Calculated properties

1. Mn2FePtPd2 in P4mm, +3% uniaxial strain along [110]: r2SCAN+rVV10 (remark: not the ground state) mean atomic volume 15 A^3/atom
2. TiSiGe in Amm2, biaxially strained by -1.5% in the (010) plane: HISS mean atomic volume 14 A^3/atom
3. AlPtFe₂C in P4/mmm: r2SCAN (remark: doubtful) mean atomic volume 12 A^3/atom
4. AgRh₇ in Fm3̄m, biaxially strained by -1.2% in the (001) plane: r2SCAN+rVV10 mean atomic volume 14 A^3/atom
5. AlIn₃NAs₃ in R3m: PBEsol mean atomic volume 23 A^3/atom
6. Pt₃Hf₅ in P4̄m2: r2SCAN mean atomic volume 18 A^3/atom
7. HfZrVS6 in P3m1: rev-vdW-DF2 mean atomic volume 20 A^3/atom
8. TaSn₂AlO₆ in Fm3̄m: r2SCAN mean atomic volume 12 A^3/atom